Computed values

SnMoSe<sub>4</sub> [C2/m, No. 12] by TASK => computed energy gap 0.00 eV
ScIn<sub>2</sub>SiTe<sub>2</sub> [C2/c, No. 15], under 1 GPa by optB88-vdW => density of states within about 0.4 eV of the Fermi energy 0.366 states/eV per atom
PbAl<sub>2</sub>S<sub>4</sub> [I422, No. 97] by DFT (r2SCAN) => electron effective mass m* 0.31 m_0
Pb7SnSe8 [Fm-3m], -0.5% biaxial strain in the (001) plane by DFT (r2SCAN) => mean atomic volume 28.9 A^3/atom
NbPt [Pnma, No. 62] by hybrid DFT (HSE06) => density of states within about 0.4 eV of the Fermi energy 0.495 states/eV per atom
Ag<sub>7</sub>In [Fm-3m, No. 225] by WC (remark: doubtful: the k-mesh, or the interpolation on it, may be too coarse) => density of states within about 0.2 eV of the Fermi energy 0.209 states/eV per atom
TiMnRuAl [F-43m], spins tetrahedral by BLYP => max. atomic spin moment m<sub>s</sub> 1.751 μ_B
Pb<sub>5</sub>Se<sub>2</sub>I<sub>6</sub> [C2/m, No. 12] by hybrid DFT (HSE06) => computed energy gap 2.21 eV
NaB<sub>6</sub>C [Amm2, No. 38], +2% biaxial strain parallel to (001) by hybrid DFT (HSE06) => mean atomic volume 8.3 A^3/atom
MnGe4Te5 [I4] by DFT (r2SCAN) (remark: not the ground state) => lowest ω<sub>opt</sub>(Γ) (< 0 if imaginary) -40.31 1/cm
alpha-cristobalite GeO<sub>2</sub> by MVS => electron effective mass m* 0.45 m_0
Mo<sub>4</sub>Mn<sub>5</sub>CrFe<sub>2</sub> [C2/m, No. 12] by hybrid DFT (HSE06) => mean atomic volume 11.9 A^3/atom